Cu (Fm-3m) / DFT-PBE / crystal density 8.790 g/cm^3 / mean NN distance 2.570 angstrom / cell length a 3.635 angstrom / mean distance between the copper site and the 12 closest atoms 2.570 angstrom; vs observed: density 8.96 g/cm³ (cubic, 298 K), a = 3.615 Å (fcc)
SnS (P63mc) / DFT-PBEsol / crystal density 4.238 g/cm^3 / mean NN distance 2.745 angstrom / cell length a 4.842 angstrom / cell parameter along the c axis 5.819 angstrom / minimum distance from Sn to any other atom 2.745 angstrom; vs observed: SnS (orthorhombic, Pnma): density 5.08 g/cm³